First-principles data

Within HSE12, tetragonal HfZrAg [P4/nmm, No. 129] is found to have a density of states within about 0.4 eV of the Fermi level of 0.672 states/eV per atom.

cubic Al (aluminium) [P4<sub>1</sub>32, No. 213] was studied in r2SCAN-L (remark: doubtful), where its density of states within about 0.4 eV of the Fermi level equals 0.390 states/eV per atom.

Within vdW-DF-C09, B-site Se (Se<sub>B</sub>) in AlB2-type molybdenum diboride (doped with 12.5% selenium) is found to have a density of states within about 0.4 eV of the Fermi level of 0.349 states/eV per atom.

Within r²SCAN, Au-site Ag (Ag<sub>Au</sub>) in orthorhombic Y<sub>7</sub>Au<sub>2</sub>Te<sub>2</sub> [Imm2, No. 44] (site fraction 1/6) is found to have a density of states within about 0.4 eV of the Fermi level of 0.860 states/eV per atom.

Pt-site Ga (Ga<sub>Pt</sub>) (site 1 of 3) in trigonal Pt<sub>3</sub>Ni<sub>2</sub>CuAl<sub>9</sub> [P3m1, No. 156] (site fraction 1/9) was studied in r²SCAN, where its density of states within about 0.4 eV of the Fermi level equals 0.189 states/eV per atom.

Li substituting for Cu in L12 PdCu3 [Pm-3m] (16.7% Li) was studied in GGA-PBEsol, where its density of states within about 0.4 eV of the Fermi level equals 0.310 states/eV per atom.

Within HSE06, Li substituting for Ir in IrAl3 [P63/mmc] (5.56% Li) is found to have a density of states within about 0.4 eV of the Fermi level of 0.168 states/eV per atom.

Within HSE03, Cr-site Mn (Mn<sub>Cr</sub>) in cubic CrPt<sub>7</sub> [Fm-3m, No. 225] (site fraction 1/4) is found to have a density of states within about 0.4 eV of the Fermi level of 0.743 states/eV per atom, a spin polarisation near the Fermi level of -10.98 %, a net spin moment of the cell of 25.94 μB and a largest spin moment on one atom of 4.452 μB.

cubic UAgCu<sub>4</sub> [F-43m, No. 216] was studied in BEEF-vdW (remark: not the ground state), where its density of states within about 0.4 eV of the Fermi level equals 1.574 states/eV per atom, its spin polarisation near the Fermi level equals 71.64 % and its largest spin moment on one atom equals 2.007 μB.

tetragonal Ti<sub>2</sub>IrNiCu<sub>2</sub>Al<sub>2</sub> [P-4m2, No. 115] was studied in TM, where its density of states within about 0.4 eV of the Fermi level equals 0.563 states/eV per atom.

Within GGA-PBEsol, Mn substituting for Ag in AgInSe2 [R-3m] (1 in 7) is found to have a density of states within about 0.4 eV of the Fermi level of 0.280 states/eV per atom, a spin polarisation near the Fermi level of 15.73 %, a net spin moment of the cell of 4.704 μB and a largest spin moment on one atom of 4.226 μB.

Within optB88-vdW, Ta2WMoSe8 [P3m1] is found to have a density of states within about 0.4 eV of the Fermi level of 0.358 states/eV per atom.

Within optPBE-vdW, cubic Zr<sub>6</sub>InSb [Pm-3, No. 200] is found to have a density of states within about 0.4 eV of the Fermi level of 1.276 states/eV per atom.

Within r²SCAN, tetragonal CoNi<sub>3</sub>Cu<sub>4</sub> [P4mm, No. 99] is found to have a density of states within about 0.4 eV of the Fermi level of 0.648 states/eV per atom, a spin polarisation near the Fermi level of -53.16 % and a largest spin moment on one atom of 2.006 μB.

cubic Fe<sub>13</sub>Ge<sub>3</sub> [Pm-3m, No. 221] was studied in BLYP, where its density of states within about 0.4 eV of the Fermi level equals 0.879 states/eV per atom, its spin polarisation near the Fermi level equals -30.70 % and its largest spin moment on one atom equals 2.568 μB.

Within GGA-PBEsol, N-site O (O<sub>N</sub>) (next to 6 Ta) in trigonal Ta<sub>2</sub>NbCN<sub>2</sub> [P3m1, No. 156] (site fraction 1/8) is found to have a density of states within about 0.4 eV of the Fermi level of 0.347 states/eV per atom.